DFT results

Within LDA, tetragonal Cu2HgO2Se2Sr2 (I4/mmm) is found to have a density of states within about 0.2 eV of the Fermi level of 0.049 states/eV per atom.
Within LDA, MoS2 (P-6m2) (at 2 GPa) is found to have a mean electron effective mass of 0.53 m_e. As measured, MoS2 (P63/mmc) has an electron mass of 0.85 m_e (approximate, electron-doped surface layer, density of order 1e13 cm-2, ARPES).
Within r2SCAN, AlGa2N2P (P3m1) is found to have a density of states within about 0.2 eV of the Fermi level of 0.047 states/eV per atom.
Within r2SCAN, orthorhombic O3SnZr (Amm2) is found to have a volume of 14.6 Å³/atom.
monoclinic Cd4Mg2SeTe5 (Cm) was studied in N12, where its theoretical band gap equals 1.01 eV.
tetragonal Fe2MnNi2Pd (P4mm) was studied in r2SCAN, where its formation energy equals -0.14 eV/atom.
rhombohedral NaCl3 (sodium trichloride) (R-3m) (+1% uniaxial strain along [1-100]) was studied in PBEsol, where its energy relative to the unstrained cell equals -0.078 meV/atom and its uniaxial stress, positive in tension equals 0.048 GPa.
HfFe2B2 (I4/mmm) (-0.75% biaxial strain in the (001) plane) was studied in PBEsol, where its mean in-plane stress, positive in tension equals -4.220 GPa.
cubic Ni4RhTa (F-43m) was studied in HSE06, where its bulk modulus equals 257 GPa.
trigonal ordered Si1.5Sn0.5C (P3m1) (-0.75% biaxial strain in the (0001) plane) was studied in BEEF-vdW, where its density of states within about 0.4 eV of the Fermi level equals 0.119 states/eV per atom, its energy relative to the unstrained cell equals 1.497 meV/atom and its mean in-plane stress, positive in tension equals -2.059 GPa.
Within r2SCAN+rVV10, monoclinic Al4CoTi2 (Cm) (remark: doubtful: it includes the strain energy of another functional's geometry) is found to have a formation energy of -0.29 eV/atom.
Rh7Al (Fm-3m) (-2.25% biaxial strain in the (001) plane) was studied in TPSS, where its density of states within about 0.2 eV of the Fermi level equals 0.973 states/eV per atom.